At the HSE06 on r2SCAN geometries level, Mg on Ga's site at the prismatic stacking fault on (11-20) in GaN (P63mc) (with a shift of 1/2[1-101], charge -1) (remark: not checked against measurements) shows a segregation energy at the site closest to the fault plane (negative = bound) of -0.135 eV.
According to RPBE on r2SCAN geometries, Au_Ag at the unstable stacking fault along the 1/6[11-2] slip path on (111) in cubic Ag (Fm-3m) (remark: not checked against measurements) has a segregation energy at the site closest to the fault plane (negative = bound) of 0.001 eV.
At the DFT-r2SCAN level, Mn on Ru's site at the intrinsic stacking fault on (111) in Ru (Fm-3m) (remark: not checked against measurements) shows a segregation energy at the site closest to the fault plane (negative = bound) of 0.196 eV and a segregation energy at the lowest-energy site near the fault (negative = bound) of -0.057 eV.
According to RPBE on rescaled rev-vdW-DF2 geometries, N_Si in PtSi(011) (Si-terminated, top-plane site) (b < a < c setting, N relaxes off-site) (remark: the same calculation in rev-vdW-DF2 missed its lab check on pure metals; reference state: a whole plane shifted sideways, so it may depend on the slab's size) has a segregation energy relative to the equivalent site 5.1 Å below the surface (negative if this site is favored) of -0.60 eV.